HfTiMnFe (P4mm) was studied in r²SCAN, where its density of electronic states at εF equals 1.02 per eV per atom.

Within r²SCAN, Cr2MnCo (Pmmm) is found to have a density of electronic states at εF of 0.46 per eV per atom.

Within r²SCAN, Pd3Pt2Au (P4/mmm) is found to have a density of electronic states at εF of 1.29 per eV per atom.

Within r²SCAN, MgVZn6 (P4/mmm) is found to have a density of electronic states at εF of 0.29 per eV per atom.

GaOsO4 (I41md) was studied in r²SCAN, where its density of electronic states at εF equals 0.031 per eV per atom.

Tl3O4 (Fd-3m) was studied in r²SCAN, where its density of electronic states at εF equals 0.25 per eV per atom.

Within r²SCAN, Sr2Mg15Zn2 (R-3m) is found to have a density of electronic states at εF of 0.45 per eV per atom.

Within r²SCAN, CaZnAl3 (I4mm) is found to have a density of electronic states at εF of 0.21 per eV per atom.

Co3B (I-4) was studied in r²SCAN, where its density of electronic states at εF equals 0.72 per eV per atom.

Y3Mg3PtGe2 (P-62m) was studied in r²SCAN, where its density of electronic states at εF equals 0.29 per eV per atom.

Within r²SCAN, ScMg2Zr2 (I4/mmm) is found to have a density of electronic states at εF of 0.93 per eV per atom.

Sr2MgAu3Zn4 (P-4m2) was studied in r²SCAN, where its density of electronic states at εF equals 0.50 per eV per atom.

Pt6GaSn (I-42m) was studied in r²SCAN, where its density of electronic states at εF equals 0.50 per eV per atom.

SrAg4Al6 (P-6m2) was studied in r²SCAN, where its density of electronic states at εF equals 0.27 per eV per atom.

Within r²SCAN+U, K2FeIrO6 (Fm-3m) is found to have a density of electronic states at εF of 0.42 per eV per atom.

La2CoAgC (P4/mmm) was studied in r²SCAN, where its density of electronic states at εF equals 0.45 per eV per atom.

Within r²SCAN, ScRh2PtB (P4/mmm) is found to have a density of electronic states at εF of 0.039 per eV per atom.

Within r²SCAN, Ta2Pt9Cu (P4/mmm) is found to have a density of electronic states at εF of 0.44 per eV per atom.

Within r²SCAN, Pt2NiGe (Fmmm) is found to have a density of electronic states at εF of 0.25 per eV per atom.

Within r²SCAN, TiCo4Rh (F-43m) is found to have a density of electronic states at εF of 0.70 per eV per atom.

Cs2Cu3AcF12 (R-3m) was studied in r²SCAN, where its density of electronic states at εF equals 0.037 per eV per atom.

Within r²SCAN, Ti2Pd5Pt5 (C2/m) is found to have a density of electronic states at εF of 0.73 per eV per atom.

ordered W0.375Mo0.625 (Amm2) was studied in r²SCAN, where its density of electronic states at εF equals 0.44 per eV per atom.

SrCaBi3 (Pnna) was studied in r²SCAN+rVV10, where its density of electronic states at εF equals 0.25 per eV per atom.

Mg2Ni2Al (C2/c) was studied in r²SCAN, where its density of electronic states at εF equals 0.33 per eV per atom.

Cr2B (Fddd) was studied in r²SCAN, where its density of electronic states at εF equals 0.45 per eV per atom.

MgSn4 (I4/mmm) was studied in r²SCAN, where its density of electronic states at εF equals 0.22 per eV per atom.

Sc5Mg2Ir2In (P4/mbm) was studied in r²SCAN, where its density of electronic states at εF equals 0.77 per eV per atom.

Within r²SCAN, LaPdAuAl2 (P4/nmm) is found to have a density of electronic states at εF of 0.70 per eV per atom.

VFe4Ni15 (P4/mmm) was studied in r²SCAN, where its density of electronic states at εF equals 0.60 per eV per atom.

Within r²SCAN, LiSmGe (P-62m) is found to have a density of electronic states at εF of 0.030 per eV per atom.

Sc3Zn3Al (Imm2) was studied in r²SCAN, where its density of electronic states at εF equals 0.61 per eV per atom.